Calculated properties

formula; system; theory; Mo-Mo bond length (min) [Å]; maximum bond distance r_max(Mo–Mo) [Å]; substrate–adsorbate bond distance d(Mo–N) [Å]
clean Mo(110); "surface Mo atom (bonded to 10 Mo, and to N of the adsorbate; 0.1 Å above the adsorbate-free surface's top heavy atom) beside intact adsorbed NMe3, 0.89 nm⁻² coverage"; r2SCAN+rVV10; 2.72; 3.17; 2.40